DFT results

r²SCAN gives an orthorhombic Ta<sub>2</sub>NbAsP<sub>2</sub>(110) slab [Amm2] (film thickness 9.5 Å) a mean nearest-neighbor separation of 2.485 Å, a slab thickness between the outermost nuclei of 9.790 Å and a closest atom–atom distance of 2.394 Å.

r²SCAN gives the (001) surface of Ti2Ge [I4/mmm] (7.1 Å film) a mean nearest-neighbor separation of 2.608 Å, a slab thickness between the outermost nuclei of 4.664 Å and a closest atom–atom distance of 2.599 Å.

r²SCAN gives the (110) surface of Nb5Mo4 [I4/mmm] (13.6 Å film) a mean nearest-neighbor separation of 2.733 Å, a slab thickness between the outermost nuclei of 11.29 Å and a closest atom–atom distance of 2.713 Å.

r²SCAN gives a tetragonal tungsten digermanide(101) slab [I4/mmm] (film thickness 15.3 Å) a mean nearest-neighbor separation of 2.650 Å, a slab thickness between the outermost nuclei of 14.33 Å and a closest atom–atom distance of 2.613 Å.

r²SCAN predicts that a cubic intermetallic MgPtPdAl(110) slab [F-43m] (film thickness 8.7 Å) has a mean nearest-neighbor separation of 2.602 Å, a slab thickness between the outermost nuclei of 7.037 Å and a closest atom–atom distance of 2.550 Å.

HSE gives the (11-20) surface of IrF3 [R-3c] (4.9 Å film) a mean nearest-neighbor separation of 1.932 Å, a slab thickness between the outermost nuclei of 4.755 Å and a closest atom–atom distance of 1.890 Å.

r²SCAN predicts that a full-Heusler NbNi<sub>2</sub>Ga(110) slab (film thickness 4.2 Å) has a mean nearest-neighbor separation of 2.427 Å, a slab thickness between the outermost nuclei of 2.137 Å and a closest atom–atom distance of 2.414 Å.

r²SCAN predicts that the (001) face of orthorhombic barium nickel germanide (BaNiGe) [Cmce] (film thickness 7.7 Å) has a mean nearest-neighbor separation of 2.581 Å, a slab thickness between the outermost nuclei of 6.572 Å and a closest atom–atom distance of 2.201 Å.

r²SCAN gives a trigonal intermetallic Ni<sub>2</sub>InGa<sub>2</sub>(0001) slab [P-3m1] (film thickness 9.7 Å) a mean nearest-neighbor separation of 2.438 Å, a slab thickness between the outermost nuclei of 8.116 Å and a closest atom–atom distance of 2.361 Å.

GGA-PBEsol gives a (001) film of HfCoAl2 (about 13 Å thick (on the ordered crystal's own axes), with Ga for the outermost Al) a mean nearest-neighbor separation of 2.458 Å, a thickness between the outermost atoms of 12.31 Å and a distance from a substituted site to the nearest host atom in the film of 2.405 Å.

GGA-PBEsol predicts that a (100) thin film of intermetallic Sc<sub>2</sub>Co<sub>2</sub>Zn (slab thickness of about 10 Å, indexed in the ordered cell, Co atoms nearest the surface replaced with Ni) has a mean nearest-neighbor separation of 2.425 Å, a thickness between the outermost atoms of 7.934 Å and a distance from a substituted site to the nearest host atom in the film of 2.377 Å.

r²SCAN predicts that a tetragonal intermetallic Nb<sub>2</sub>Mo<sub>3</sub>(110) slab [P4/mmm] (film thickness 9.0 Å) has a mean nearest-neighbor separation of 2.697 Å, a slab thickness between the outermost nuclei of 6.733 Å and a closest atom–atom distance of 2.604 Å.

r²SCAN gives the (10-10) face of hexagonal hafnium cobalt germanide (Hf<sub>2</sub>Co<sub>3</sub>Ge) [P6<sub>3</sub>/mmc] (film thickness 4.3 Å) a mean nearest-neighbor separation of 2.449 Å, a slab thickness between the outermost nuclei of 3.140 Å and a closest atom–atom distance of 2.293 Å.

HSE predicts that a trigonal Sn<sub>3</sub>As<sub>2</sub>S<sub>6</sub>(10-11) slab [P-3] (film thickness 8.8 Å) has a mean nearest-neighbor separation of 2.365 Å, a slab thickness between the outermost nuclei of 7.054 Å and a closest atom–atom distance of 2.235 Å.

r²SCAN predicts that the (100) face of tetragonal calcium rhodium germanide (CaRh<sub>2</sub>Ge<sub>2</sub>) [P4/nmm] (film thickness 4.2 Å) has a mean nearest-neighbor separation of 2.518 Å, a slab thickness between the outermost nuclei of 2.166 Å and a closest atom–atom distance of 2.398 Å.

r²SCAN predicts that a cubic intermetallic YPdNiIn(110) slab [F-43m] (film thickness 9.3 Å) has a mean nearest-neighbor separation of 2.683 Å, a slab thickness between the outermost nuclei of 7.575 Å and a closest atom–atom distance of 2.595 Å.

r²SCAN gives a trigonal intermetallic Ba<sub>3</sub>Sr<sub>2</sub>In<sub>4</sub>(10-11) slab [P-3m1] (film thickness 4.6 Å) a mean nearest-neighbor separation of 3.475 Å, a slab thickness between the outermost nuclei of 3.944 Å and a closest atom–atom distance of 3.360 Å.

GGA-PBEsol predicts that a (010) thin film of intermetallic AlCu (slab thickness of about 8 Å, indexed in the ordered cell, Al atoms nearest the surface replaced with Ti) has a mean nearest-neighbor separation of 2.516 Å, a thickness between the outermost atoms of 6.193 Å and a distance from a substituted site to the nearest host atom in the film of 2.566 Å.

r²SCAN gives a cubic intermetallic MgYCu<sub>2</sub>(110) slab [Fm-3m] (film thickness 11.6 Å) a mean nearest-neighbor separation of 2.765 Å, a slab thickness between the outermost nuclei of 9.591 Å and a closest atom–atom distance of 2.717 Å.

r²SCAN gives the (101) surface of BaLa4 [I4/mmm] (11.0 Å film) a mean nearest-neighbor separation of 3.577 Å and a slab thickness between the outermost nuclei of 9.796 Å.

r²SCAN gives the (010) face of monoclinic beryllium mercury telluride (BeHg<sub>5</sub>Te<sub>6</sub>) [Cm] (film thickness 13.5 Å) a mean nearest-neighbor separation of 2.662 Å, a slab thickness between the outermost nuclei of 12.21 Å and a closest atom–atom distance of 2.430 Å.

r²SCAN predicts that the (110) surface of CrNi4 [I4/m] (7.8 Å film) has a mean nearest-neighbor separation of 2.375 Å, a slab thickness between the outermost nuclei of 6.788 Å and a closest atom–atom distance of 2.350 Å.

r²SCAN predicts that a rhombohedral KCrSeTe(11-20) slab [R3m] (film thickness 5.9 Å) has a mean nearest-neighbor separation of 2.726 Å, a slab thickness between the outermost nuclei of 5.033 Å and a closest atom–atom distance of 2.433 Å.

r²SCAN gives a trigonal intermetallic Mg<sub>7</sub>In<sub>2</sub>(11-20) slab [P-31m] (film thickness 8.3 Å) a mean nearest-neighbor separation of 2.926 Å, a slab thickness between the outermost nuclei of 5.983 Å and a closest atom–atom distance of 2.903 Å.

r²SCAN gives a hexagonal intermetallic CaIn<sub>2</sub>(11-20) slab [P6<sub>3</sub>/mmc] (film thickness 7.3 Å) (remark: doubtful: the cells may differ in a second way, such as a distortion that only some of them made, so their differences needn't come from the stated change) a mean nearest-neighbor separation of 3.111 Å, a slab thickness between the outermost nuclei of 5.267 Å and a closest atom–atom distance of 2.963 Å.

r²SCAN gives an orthorhombic intermetallic Sr<sub>2</sub>Cu<sub>2</sub>Zn(100) slab [Immm] (film thickness 6.3 Å) a mean nearest-neighbor separation of 2.765 Å, a slab thickness between the outermost nuclei of 4.476 Å and a closest atom–atom distance of 2.423 Å.

r²SCAN predicts that a tetragonal intermetallic Ti<sub>2</sub>Ga<sub>3</sub>(110) slab [P4/m] (film thickness 17.6 Å) has a mean nearest-neighbor separation of 2.648 Å, a slab thickness between the outermost nuclei of 16.65 Å and a closest atom–atom distance of 2.610 Å.

r²SCAN gives the (11-20) face of rhombohedral potassium sodium mercury bromide (KNaHg<sub>2</sub>Br<sub>6</sub>) [R-3] (film thickness 10.7 Å) a mean nearest-neighbor separation of 2.678 Å, a slab thickness between the outermost nuclei of 10.18 Å and a closest atom–atom distance of 2.495 Å.

HSE predicts that the (010) surface of Sr2CdTeO6 [C2/m] (5.7 Å film) has a mean nearest-neighbor separation of 2.054 Å, a slab thickness between the outermost nuclei of 4.905 Å and a closest atom–atom distance of 1.848 Å.

HSE gives the (11-20) face of rhombohedral zinc indium oxide (Zn<sub>2</sub>In<sub>2</sub>O<sub>5</sub>) [R3m] (film thickness 6.9 Å) a mean nearest-neighbor separation of 1.994 Å, a slab thickness between the outermost nuclei of 5.647 Å and a closest atom–atom distance of 1.895 Å.

r²SCAN gives a trigonal intermetallic Mg<sub>6</sub>Pt<sub>2</sub>Ag(10-11) slab [P-3m1] (film thickness 14.4 Å) a mean nearest-neighbor separation of 2.708 Å, a slab thickness between the outermost nuclei of 14.04 Å and a closest atom–atom distance of 2.635 Å.

r²SCAN gives a tetragonal intermetallic PdAgSn<sub>4</sub>(101) slab [P4/mmm] (film thickness 11.4 Å) a mean nearest-neighbor separation of 2.786 Å, a slab thickness between the outermost nuclei of 9.592 Å and a closest atom–atom distance of 2.714 Å.